Simulation summary

1. MgNi2Ga [P4/mmm], (110) surface, 4.1 Å film: MACE-MPA-0 (machine-learned potential) surface formation energy 1.09 J/m^2
2. Rh4Co [C2/m, #12]: OFR2 net magnetization 0.39 Bohr magnetons per atom
3. K2NaRhF6 [Fm-3m, #225], point defect Ru_Rh, on 1 of 4 sublattice sites: r²SCAN total spin moment m_s of the cell 1 μ_B, largest local spin magnetic moment μ_spin 0.701 μ_B
4. In7P5As2 [I-4m2, #119], point defect Ge_In (site 2 of 4), on 1 of 14 sublattice sites: GGA-PBEsol (remark: doubtful) substitution energy E_sub 0.89 eV
5. TiNbC [R3m, #160], point defect Si_C (site 2 of 2), on 1 of 8 sublattice sites: LDA density of states within about 0.4 eV of the Fermi energy 0.688 states/eV per atom
6. Zr3AlN [Cmcm, #63], point defect Pb_Zr (14-fold site), 16.7% Pb-doped: r²SCAN density of states within about 0.4 eV of the Fermi energy 0.551 states/eV per atom
7. CaSnF6 [Fm-3m], (001) surface, 4.2 Å film: r²SCAN VBM depth below vacuum 9.38 eV
8. Mg2AuAg (1 1 0) [Fm-3m, #225], t_film = 13.9 Å: r²SCAN E_vac − E_F 4.10 eV
9. HfZr2N [Immm], (010) surface, 8.8 Å film: r²SCAN density of states within about 0.2 eV of the Fermi energy 0.719 states/eV per atom
10. Hg3Zn4Te7 [Cm, #8], point defect Cd_Zn (site 4 of 4), on 1 of 12 sublattice sites: r²SCAN substitution energy E_sub -0.06 eV
11. YbRu2Si2 [I4/mmm], neutral Yb vacancy, 25-atom cell, from the pure elements: GGA-PBEsol formation energy E_f 4.46 eV
12. rock-salt indium monophosphide: HSE06 calculated E_gap 0.00 eV [experiment: InP (phase not stated): band gap 1.35 eV (direct, unstrained)]
13. ordered Ga0.5Al0.5Cl2 [P21/c, #14], point defect O_Cl (site 2 of 4), on 1 of 16 sublattice sites: SCAN+rVV10 total spin moment m_s of the cell 1 μ_B, largest local spin magnetic moment μ_spin 0.438 μ_B
14. BaAg5Zn2 (1 0 0) [Immm, #71], t_film = 10.4 Å: r²SCAN ⟨d_NN⟩ 2.699 Å, z_max − z_min of the slab's atomic positions 8.965 Å, closest atom–atom distance 2.559 Å
15. CsCoF3 [P63/mmc], (11-20) surface, 6.2 Å film: HSE06 largest local spin magnetic moment μ_spin 2.720 μ_B
16. Mg3Nb6O11 [P-3m1], Mo substituting for Nb, 1 in 12: r2SCAN+D3(BJ)-ATM substitution energy E_sub 1.49 eV
17. SrZn11 [I41/amd, #141], point defect Ga_Zn (site 3 of 3), on 1 of 22 sublattice sites: r²SCAN lattice constant a 10.61 Å, c 6.819 Å, average of the 10 shortest interatomic distances from the doping site 2.734 Å, ΔV/V (per-atom volumes) 0.452 %
18. TiCoAl [P63/mmc, #194]: GGA-PBEsol (remark: without LO-TO splitting) ω_max(Γ) 397 cm-1
19. ilmenite nickel titanium trioxide (11-20), t_film = 5.0 Å: HSE06 (remark: not the ground state) calculated E_gap 3.48 eV
20. Fe2Ge [P-62m, #189], point defect Al_Fe (12-fold site), on 1 of 18 sublattice sites: GGA-PBEsol density of states within about 0.4 eV of the Fermi energy 0.806 states/eV per atom, spin polarization P close to the Fermi level -52.52 %, total spin moment m_s of the cell 32.16 μ_B, largest local spin magnetic moment μ_spin 2.303 μ_B
21. Sr2LaCoMnO7 [I4mm, #107], neutral point defect V_Sr (9-fold site), periodic cell with 48 atoms: BLYP (remark: doubtful) spin polarization P close to the Fermi level -40.22 %, total spin moment m_s of the cell 16.78 μ_B
22. BaSi2 [P6/mmm], Cs substituting for Ba, 1 in 12: GGA-PBEsol substitution energy E_sub 1.94 eV
23. Fe3Ir3Co8 [Cmmm]: GGA-PBEsol cell volume per atom 11.4 Å³/atom
24. FePt2Ni8 [C2/m, #12]: GGA-PBEsol net magnetization 0.76 Bohr magnetons per atom
25. Co2NiAl [R3m, #160]: GGA-PBEsol net magnetization 0.74 Bohr magnetons per atom
26. Cd2HgZn3Se6 [P3m1, #156], neutral point defect H_i, periodic cell with 36 atoms: RS-DDH calculated largest eigenvalue gap in the neighborhood of the Fermi level 0.492 eV, calculated occupied-unoccupied gap 0.000 eV
27. SnGe3Si2N8 [R-3m, #166], point defect Ga_Si, on 1 of 4 sublattice sites: r²SCAN lattice constant a 5.834 Å, c 14.38 Å, average of the 4 shortest interatomic distances from the doping site 1.945 Å, ΔV/V (per-atom volumes) 2.249 %
28. Ta3Ni2 [I4/mmm], (110) surface, 8.9 Å film: HSEsol E_vac − E_F 4.76 eV
29. Rb2TaF2Br4 (1 1 0) [C2/m, #12], t_film = 11.9 Å: GGA-PBEsol surface formation energy 0.06 J/m^2
30. GeSi5 [R32, #155]: LDA heat of formation 0.02 eV per atom
31. ordered In0.375Ga0.625Sb [P-4m2, #115], point defect Cd_In (site 2 of 2), on 1 of 6 sublattice sites: r2SCAN+D3(BJ) (remark: doubtful) substitution energy E_sub 0.46 eV
32. LaAl3Ge2 [P63/mmc, #194], neutral point defect H_i, periodic cell with 48 atoms: N12 density of states within about 0.4 eV of the Fermi energy 0.449 states/eV per atom